{"compound": "Pd substituting for Ti in amorphous Ti38B25N37", "system": "mean over sites", "method": "PBEsol on r2SCAN geometries", "remark": "not checked against measurements; a learned potential made the glass; some hops differ from the host atom's; sites were chosen for an easy hop of the host's atom", "attractive interaction energy with a neighbouring Ti vacancy (negative if repulsive) [eV]": -0.19, "ΔQ relative to Ti self-diffusion (ΔE_m − E_b, vacancy mechanism, E_b > 0 for attraction) [eV]": -0.06}
{"compound": "B on Ti's site in amorphous Ru50Ti50", "system": "mean over sites", "method": "RPBE on r2SCAN geometries", "remark": "not checked against measurements; a learned potential made the glass; only 1 site gave a value; sites were chosen for an easy hop of the host's atom", "attractive interaction energy with a neighbouring Ti vacancy (negative if repulsive) [eV]": 0.60, "vacancy-mediated migration barrier into an adjacent Ti vacancy [eV]": 0.29}
{"compound": "Nb substituting for Ti in amorphous TiB2", "system": "mean over sites", "method": "PBEsol on r2SCAN geometries", "remark": "not checked against measurements; a learned potential made the glass; sites were chosen for an easy hop of the host's atom", "attractive interaction energy with a neighbouring Ti vacancy (negative if repulsive) [eV]": 0.06, "vacancy-mediated migration barrier into an adjacent Ti vacancy [eV]": 2.22, "ΔQ relative to Ti self-diffusion (ΔE_m − E_b, vacancy mechanism, E_b > 0 for attraction) [eV]": 0.42}
{"compound": "Ge on Ti's site in amorphous Ti38B25N37", "system": "mean over sites", "method": "r2SCAN meta-GGA", "remark": "not checked against measurements; a learned potential made the glass; some hops don't start from their lowest state; sites were chosen for an easy hop of the host's atom", "attractive interaction energy with a neighbouring Ti vacancy (negative if repulsive) [eV]": 0.26}
{"compound": "Pt substituting for Ti in amorphous Ti38B25N37", "system": "mean over sites", "method": "PBEsol on r2SCAN geometries", "remark": "not checked against measurements; a learned potential made the glass; some hops differ from the host atom's; sites were chosen for an easy hop of the host's atom", "attractive interaction energy with a neighbouring Ti vacancy (negative if repulsive) [eV]": -0.19, "ΔQ relative to Ti self-diffusion (ΔE_m − E_b, vacancy mechanism, E_b > 0 for attraction) [eV]": 0.16}
{"compound": "Si substituting for Ti in amorphous Ti42Si8N50", "system": "mean over sites", "method": "r2SCAN meta-GGA", "remark": "not checked against measurements; a learned potential made the glass; only 2 sites gave a value; sites were chosen for an easy hop of the host's atom", "attractive interaction energy with a neighbouring Ti vacancy (negative if repulsive) [eV]": 0.56, "ΔQ relative to Ti self-diffusion (ΔE_m − E_b, vacancy mechanism, E_b > 0 for attraction) [eV]": 0.06}
{"compound": "Ga substituting for Ti in amorphous Ti47N33O20", "system": "mean over sites", "method": "PBEsol on r2SCAN geometries", "remark": "not checked against measurements; a learned potential made the glass; some hops don't start from their lowest state; only 2 sites gave a value; sites were chosen for an easy hop of the host's atom", "attractive interaction energy with a neighbouring Ti vacancy (negative if repulsive) [eV]": 0.07, "vacancy-mediated migration barrier into an adjacent Ti vacancy [eV]": 0.34, "ΔQ relative to Ti self-diffusion (ΔE_m − E_b, vacancy mechanism, E_b > 0 for attraction) [eV]": -0.81}
{"compound": "Ge substituting for Ti in amorphous Ti42C17N41", "system": "mean over sites", "method": "RPBE on r2SCAN geometries", "remark": "not checked against measurements; a learned potential made the glass; some hops differ from the host atom's; sites were chosen for an easy hop of the host's atom", "attractive interaction energy with a neighbouring Ti vacancy (negative if repulsive) [eV]": 0.46}